First-principles data

At the DFT-r2SCAN level, Si: the Si(001) surface with 1 N and 3 H added, structure 36ee19 shows an energy change from the start of -2.71 eV.